O4TaV (Pmmm); SCAN (remark: doubtful: it includes the strain energy of another functional's geometry); formation energy -2.84 eV/atom
ClMn2P (Cm); GGA-PBEsol (remark: doubtful: it includes the strain energy of another functional's geometry); formation energy -0.38 eV/atom
quartz-type GeO2; GGA-PBE; formation energy -1.57 eV/atom [experiment: formation enthalpy = -537.6 kJ/mol, or -1.857 eV/atom (hexagonal)]
WMoS4, sheet; PBE+SOC (remark: doubtful: it includes the strain energy of another functional's geometry); formation energy -0.66 eV/atom